Simulation summary

## acidic hydrolytic cleavage of the Ge-O bond joining GeF₃ and OSi(OH)₃ by H₃O⁺ in aqueous solution, as a cluster model of germanium silicate, 3 further explicit waters, etchant at 1 mol/L, associative path
ωB97M-V/SMD//B3LYP-D4 results
remark: this method missed its lab check
gas-phase electronic energy term in the Gibbs free energy barrier ΔG‡ at 25 °C: -6.5 kJ mol⁻¹
continuum solvation component of the Gibbs free energy barrier at 25 °C: -27.3 kJ mol⁻¹
ΔZPVE term in ΔG‡ (25 °C): 7.7 kJ mol⁻¹
thermal enthalpy contribution to the Gibbs free energy of activation at 25 °C: -5.4 kJ mol⁻¹
-TΔS term in the Gibbs free energy barrier at 25 °C: 67.2 kJ mol⁻¹

## aqueous-phase Si–H bond scission in SiH₃-H by water (aided by H₃PO₄), 3 further explicit waters, etchant at 1 mol/L, direct path with no adduct
ωB97M-V/SMD//B3LYP-D4 results
remark: this method missed its lab check
gas-phase electronic energy term in the Gibbs free energy barrier ΔG‡ at 25 °C: 89.2 kJ mol⁻¹
continuum solvation component of the Gibbs free energy barrier at 25 °C: -0.8 kJ mol⁻¹
ΔZPVE term in ΔG‡ (25 °C): 0.3 kJ mol⁻¹
thermal enthalpy contribution to the Gibbs free energy of activation at 25 °C: -3.2 kJ mol⁻¹
-TΔS term in the Gibbs free energy barrier at 25 °C: 44.8 kJ mol⁻¹

## the aqueous cleavage of the Si-H bond of SiH3-H by F⁻ with NH4⁺, 3 further explicit waters, etchant at 1 mol/L, its parts already together, associative path
ωB97M-V/SMD//B3LYP-D4 results
remark: this method missed its lab check
gas-phase electronic energy term in the Gibbs free energy barrier ΔG‡ at 25 °C: -9.9 kJ mol⁻¹
continuum solvation component of the Gibbs free energy barrier at 25 °C: 62.7 kJ mol⁻¹
ΔZPVE term in ΔG‡ (25 °C): -2.7 kJ mol⁻¹
thermal enthalpy contribution to the Gibbs free energy of activation at 25 °C: 1.0 kJ mol⁻¹
-TΔS term in the Gibbs free energy barrier at 25 °C: 36.1 kJ mol⁻¹

## aqueous cleavage of the Si-N bond of Si(OPO(OH)2)(OH)2-NHSiH3 (a cluster model of nitride in phosphoric acid) by OH⁻ with N(CH3)4⁺, 3 further explicit waters, etchant at 1 mol/L, its parts already together, associative path
ωB97M-V/SMD//B3LYP-D4 results
remark: this method missed its lab check; ωB97M-V's Si-N barriers are far below those from measured etch rates
gas-phase electronic energy term in the Gibbs free energy barrier ΔG‡ at 25 °C: 147.0 kJ mol⁻¹
continuum solvation component of the Gibbs free energy barrier at 25 °C: -95.2 kJ mol⁻¹
ΔZPVE term in ΔG‡ (25 °C): 4.4 kJ mol⁻¹
thermal enthalpy contribution to the Gibbs free energy of activation at 25 °C: -3.8 kJ mol⁻¹
-TΔS term in the Gibbs free energy barrier at 25 °C: 8.1 kJ mol⁻¹